Calculated properties

Within r2SCAN, orthorhombic KRb3Br4F4 [Amm2] is found to have a mean distance from Rb to its 5 nearest neighbours of 2.825 Å.